DFT results

## 4H-SiC (space group P63mc), Be on Si's site next to S on C's site, 4H polytype, charge +1, spin 1/2, on the hexagonal site of Si and the quasi-cubic site of C, about C1 symmetry, nucleus: Si with 4 C at 1.87 to 1.89 Å, 1.87 Å from the atom with the most spin, the higher in isotropic coupling's size of 2 such
r2SCAN on HSE06 geometries results
remark: the isotropic part lacks core polarization
isotropic hyperfine interaction with the ²⁹Si nucleus: 22.4 MHz
axial component b of the ²⁹Si hyperfine tensor (A∥ = a + 2b): -0.75 MHz

## α-quartz SiO2 (space group P3221), F on O's site next to Zr on Si's site, charge 0, spin 1/2, about C1 symmetry, nucleus: Si with 3 O at 1.61 to 1.62 Å and 1 F at 1.69 Å, 3.01 Å from the atom with the most spin
DD-PBE0 on HSE06 geometries results
remark: this charge is never the stable one; the isotropic part lacks core polarization
isotropic hyperfine interaction with the ²⁹Si nucleus: -97.8 MHz
axial component b of the ²⁹Si hyperfine tensor (A∥ = a + 2b): -11.5 MHz